DFT results

Crystal; Symmetry; Theory; Density of electronic states g(E) within roughly 0.2 eV on either side of the Fermi level [states/eV per atom]
TaMgN2; I41/amd; SG4; 0.215